Simulation summary

Be (Im-3m)
functional: DFT (r2SCAN)
magnetization M: 0.00 μ_B/atom

CaCu5-type ThNi<sub>5</sub>
functional: DFT-PBE
magnetization M: 0.18 μ_B/atom

triclinic As<sub>4</sub>XeKrO<sub>6</sub> (P1)
functional: vdW-DF3-opt2
magnetization M: 0.00 μ_B/atom

hexagonal YPt<sub>2</sub>Pb (P6<sub>3</sub>/mmc)
functional: DFT (r2SCAN)
magnetization M: 0.00 μ_B/atom